{"formula": "In7PAs4Sb2", "sg": "R3m, rhombohedral", "xc": "DFT (r2SCAN)", "calculated energy gap between occupied and unoccupied states [eV]": 0.000}
{"formula": "barium uranium zinc oxide (Ba2UZnO6)", "sg": "Fm-3m, cubic", "case": "substitutional Os on the U site, 1 in 4", "xc": "hybrid DFT (HSE06)", "calculated energy gap between occupied and unoccupied states [eV]": 1.411, "net magnetic moment of the simulation cell (spin only) [Bohr magnetons]": 2, "largest on-site spin moment [Bohr magnetons]": 1.364}
{"formula": "In2Ga2PAs3", "sg": "Fmm2, orthorhombic", "xc": "DFT (LDA)", "calculated energy gap between occupied and unoccupied states [eV]": 0.028}
{"formula": "strontium copper fluoride (SrCuF4)", "sg": "I4/mcm, tetragonal", "xc": "hybrid DFT (HSE06)", "calculated energy gap between occupied and unoccupied states [eV]": 5.261, "largest on-site spin moment [Bohr magnetons]": 0.824}
{"formula": "potassium niobium bismuth oxide (K3Nb2BiO9)", "sg": "P-3m1, trigonal", "case": "substitutional N on the O site (next to 2 Nb), 1 in 18", "xc": "DFT-PBEsol", "calculated energy gap between occupied and unoccupied states [eV]": 0.000}
{"formula": "zircon-type hafnium silicate", "case": "substitutional Re on the Hf site, 1 in 8", "xc": "DD-r²SCANH", "calculated energy gap between occupied and unoccupied states [eV]": 3.722, "net magnetic moment of the simulation cell (spin only) [Bohr magnetons]": 1, "largest on-site spin moment [Bohr magnetons]": 0.626}
{"formula": "BaAlBO3F2", "sg": "P-62c, hexagonal", "case": "substitutional P on the O site, 1 in 18", "xc": "RS-DDH", "calculated energy gap between occupied and unoccupied states [eV]": 4.067, "net magnetic moment of the simulation cell (spin only) [Bohr magnetons]": 1, "largest on-site spin moment [Bohr magnetons]": 0.285}
{"formula": "Ca2AgZn2P3", "sg": "P63/mmc", "case": "neutral P-on-Ag antisite, 48-atom cell", "xc": "DFT-PBEsol", "calculated energy gap between occupied and unoccupied states [eV]": 0.000}
{"formula": "strontium manganese antimonide (SrMn2Sb2)", "sg": "P-3m1, trigonal", "case": "substitutional Te on the Sb site, 1 in 12", "xc": "DFT-PBEsol", "calculated energy gap between occupied and unoccupied states [eV]": 0.000}
{"formula": "scrutinyite (lead dioxide)", "xc": "r²SCANh", "remark": "doubtful: the k-mesh, or the interpolation on it, may be too coarse", "calculated energy gap between occupied and unoccupied states [eV]": 0.000}
{"formula": "WAlO4", "sg": "C2/m", "case": "Sc substituting for W, 1 in 6", "xc": "hybrid DFT (HSE06)", "calculated energy gap between occupied and unoccupied states [eV]": 1.574, "net magnetic moment of the simulation cell (spin only) [Bohr magnetons]": 1, "largest on-site spin moment [Bohr magnetons]": 0.300}
{"formula": "intermetallic BaAgBi", "sg": "P63/mmc, hexagonal", "case": "substitutional As on the Bi site, 1 in 8", "xc": "DFT (r2SCAN)", "calculated energy gap between occupied and unoccupied states [eV]": 0.000}
{"formula": "cadmium mercury telluride (Cd2HgTe3)", "sg": "Cc, monoclinic", "xc": "DFT-PBEsol", "calculated energy gap between occupied and unoccupied states [eV]": 0.143}
{"formula": "In2Ga4As5Sb", "sg": "Pm, monoclinic", "xc": "DFT (LDA)", "calculated energy gap between occupied and unoccupied states [eV]": 0.000}
{"formula": "lanthanum platinum nitride (La2PtN2)", "sg": "I4/mmm, tetragonal", "case": "substitutional P on the N site, 1 in 10", "xc": "optB88-vdW", "calculated energy gap between occupied and unoccupied states [eV]": 0.000}
{"formula": "SnGe14Si", "sg": "P3m1", "xc": "hybrid DFT (HSE06)", "calculated energy gap between occupied and unoccupied states [eV]": 0.039}
{"formula": "ordered In0.2Ga0.8N", "sg": "Imm2, orthorhombic", "case": "neutral vacant Ga site (site 2 of 2), 30-atom cell", "xc": "RS-DDH", "calculated energy gap between occupied and unoccupied states [eV]": 0.953, "net magnetic moment of the simulation cell (spin only) [Bohr magnetons]": 3, "largest on-site spin moment [Bohr magnetons]": 0.673}
{"formula": "In4GaAl3P8", "sg": "Pm", "case": "neutral Al vacancy (site 1 of 3), 32-atom cell", "xc": "DSH", "calculated energy gap between occupied and unoccupied states [eV]": 0.000}
{"formula": "indium copper gallium oxide (InCu3Ga4O8)", "sg": "Pmm2, orthorhombic", "case": "neutral In on the Ga site (site 1 of 2), 32-atom cell", "xc": "TM", "calculated energy gap between occupied and unoccupied states [eV]": 0.000}
{"formula": "ZrSeTe", "case": "neutral Te on the Se site in a sheet, 48-atom cell", "xc": "DFT (LDA)", "calculated energy gap between occupied and unoccupied states [eV]": 0.000}
{"formula": "lead tin telluride (Pb4Sn3Te7)", "sg": "P-1, triclinic", "case": "neutral vacant Te site (next to 2 Pb and 4 Sn), 28-atom cell", "xc": "hybrid DFT (HSE06)", "calculated energy gap between occupied and unoccupied states [eV]": 0.185}
{"formula": "In6NP3As2", "sg": "Cm", "case": "Ga substituting for In (site 4 of 6), 5.56% Ga", "xc": "DFT-PBEsol", "calculated energy gap between occupied and unoccupied states [eV]": 0.000}
{"formula": "Pb6SnTe7", "sg": "R-3", "case": "P substituting for Te (next to 5 Pb and 1 Sn), 1 in 14", "xc": "hybrid DFT (HSE06)", "calculated energy gap between occupied and unoccupied states [eV]": 0.000}
{"formula": "Ga5Al3Se7S", "sg": "P3m1, trigonal", "case": "substitutional P on the Se site (site 3 of 7), 14.3% P", "xc": "r²SCAN+rVV10", "calculated energy gap between occupied and unoccupied states [eV]": 0.000}
{"formula": "delafossite silver gallium oxide", "sg": "R-3m, rhombohedral", "case": "substitutional Br on the O site, 25% Br", "xc": "hybrid DFT (HSE06)", "calculated energy gap between occupied and unoccupied states [eV]": 0.000}
{"formula": "CdHgSeTe", "sg": "P3m1, trigonal", "xc": "HISS", "calculated energy gap between occupied and unoccupied states [eV]": 0.177}
{"formula": "thallium aluminum molybdate", "sg": "P-3m1, trigonal", "case": "neutral vacant O site (1-fold site), 36-atom cell", "xc": "evGW0@r²SCAN", "calculated energy gap between occupied and unoccupied states [eV]": 4.189}
{"formula": "Ga8Te4SeS3", "sg": "Pm, monoclinic", "case": "substitutional Bi on the Te site (site 4 of 4), 1 in 8", "xc": "r²SCAN+D3(BJ)", "calculated energy gap between occupied and unoccupied states [eV]": 0.000}
{"formula": "Cs2NaCoF6", "sg": "R-3m", "case": "Mg substituting for Na, 1 in 4", "xc": "r²SCAN0", "calculated energy gap between occupied and unoccupied states [eV]": 0.000, "net magnetic moment of the simulation cell (spin only) [Bohr magnetons]": 15, "largest on-site spin moment [Bohr magnetons]": 3.370}
{"formula": "lithium chromium chloride (Li2CrCl4)", "sg": "C2/c, monoclinic", "case": "substitutional K on the Li site (6-fold site), 1 in 8", "xc": "hybrid DFT (HSE06)", "remark": "not the ground state", "calculated energy gap between occupied and unoccupied states [eV]": 3.352, "net magnetic moment of the simulation cell (spin only) [Bohr magnetons]": 16, "largest on-site spin moment [Bohr magnetons]": 3.728}
{"formula": "ordered Cd0.375Zn0.625O", "sg": "P3m1, trigonal", "xc": "SOGGA", "calculated energy gap between occupied and unoccupied states [eV]": 0.000}
{"formula": "huntite-type TmAl3B4O12", "case": "substitutional N on the O site (site 1 of 3), 1 in 24", "xc": "hybrid DFT (HSE06)", "calculated energy gap between occupied and unoccupied states [eV]": 3.747, "net magnetic moment of the simulation cell (spin only) [Bohr magnetons]": 5, "largest on-site spin moment [Bohr magnetons]": 1.983}